Simulation summary

DFT-LDA predicts that P at the N position (site 4 of 5) in RbCN₅O₂ (space group P1) (1 in 20) (remark: doubtful: it includes the strain energy of another functional's geometry) has a substitution energy E_sub of -3.41 eV. r²SCAN+SOC predicts that Cd at the Ag position in AgRuY₂C (space group P4/mmm) (1 in 6) (remark: doubtful: it includes the strain energy of another functional's geometry) has a substitution energy E_sub of -0.24 eV. DFT (PBEsol) gives Fe at the Ni position in NiCo₂Rb₂S₄ (space group Fmmm) (1 in 4) a substitution energy E_sub of 0.21 eV. DFT-LDA gives Zn at the Si position in CdI2-type SiS₂ (space group P-3m1) (1 in 9) (remark: doubtful: it includes the strain energy of another functional's geometry) a substitution energy E_sub of 2.08 eV. DFT (PBEsol) predicts that Si at the Al position in AlZn₂Au₂ (space group P2/c) (1 in 6) has a substitution energy E_sub of 0.91 eV. PET-OMat-S (machine-learned potential) predicts that Al substituting for Nb (6-fold site) in Nb3B2 (space group P4/mbm) (1 in 18) has a substitution energy E_sub of 1.98 eV. DFT (PBEsol) predicts that Cd at the Ag position in Ag₃Cs₃P₂ (space group R-3m) (1 in 12) (remark: doubtful) has a substitution energy E_sub of 0.57 eV. PBEsol+D3(BJ) predicts that Rb at the K position (next to 6 Bi and 8 K) in Bi₂AuK₅ (space group R-3m) (1 in 20) (remark: doubtful: it includes the strain energy of another functional's geometry) has a substitution energy E_sub of -0.05 eV. r²SCAN+SOC gives Mo at the W position in Ti₂WHfO₈ (space group P-4m2) (1 in 4) (remark: doubtful) a substitution energy E_sub of -0.54 eV. HSE06 hybrid DFT gives As at the N position (site 2 of 2) in orthorhombic ZnSiN₂ (space group Pna2₁) (1 in 16) (remark: doubtful: it includes the strain energy of another functional's geometry) a substitution energy E_sub of 3.98 eV. r²SCAN+rVV10 gives Re substituting for In in Bi2Te3-type In2Te3 (space group R-3m) (1 in 14) a substitution energy E_sub of 1.80 eV. r2SCAN meta-GGA predicts that Fe at the Nb position in monoclinic NbLaO₄ (1 in 4) (remark: doubtful: the cells may differ in a second way, such as a distortion that only some of them made, so their differences needn't come from the stated change) has a substitution energy E_sub of 7.29 eV. MACE-MPA-0 (machine-learned potential) gives Re at the Mo position in MoVSb₄ (space group Cm) (1 in 6) a substitution energy E_sub of 0.76 eV. r2SCAN meta-GGA gives Ti at the Mn position (next to 4 Mn and 4 Sn) in SnCoMn₂ (space group F-43m) (1 in 16) (remark: doubtful: the run may have ended in a false, metastable or unconverged electronic or spin state) a substitution energy E_sub of -0.02 eV. DFT (PBEsol) gives Fe at the Cu position (next to 3 In and 6 Y) in InCuY (space group P31m) (1 in 9) a substitution energy E_sub of 0.93 eV. SevenNet-0 (machine-learned potential) predicts that Rh at the Ru position in B2 RuTi (space group Pm-3m) (1 in 16) has a substitution energy E_sub of -0.16 eV. DFT (PBEsol) gives Ni at the Mn position (3-fold site) in ZnMn₃C₂ (space group P6₃/mmc) (1 in 24) a substitution energy E_sub of 0.43 eV. MACE-MPA-0 (machine-learned potential) gives As at the Si position in PbPt₅Si (space group P4/mmm) (1 in 4) a substitution energy E_sub of 1.55 eV. DFT (PBEsol) predicts that Mo substituting for Cr in ScCrO4 (space group Cmcm) (1 in 6) has a substitution energy E_sub of -0.46 eV. TM predicts that Hg substituting for Au (site 2 of 5) in Au12Ag3Al (space group P4/mmm) (1 in 24) (remark: doubtful: it includes the strain energy of another functional's geometry) has a substitution energy E_sub of 0.59 eV. DFT-LDA predicts that Zn at the Co position in Co₃CrMg₂S₈ (space group R-3m) (1 in 6) (remark: not the ground state; doubtful: it includes the strain energy of another functional's geometry) has a substitution energy E_sub of 0.58 eV. HSE06 hybrid DFT predicts that O at the C position (next to 3 Nb and 3 V) in VNb₄TaC₃ (space group P3m1) (1 in 12) has a substitution energy E_sub of -1.85 eV. PBEsol+D3(BJ) gives Cd at the Cu position in CuCNS (space group P6₃mc) (1 in 8) (remark: doubtful: it includes the strain energy of another functional's geometry) a substitution energy E_sub of 1.81 eV. DFT (PBEsol) predicts that Na at the Mg position in BiAuMgTe₃ (space group P2₁/m) (1 in 4) has a substitution energy E_sub of -0.15 eV.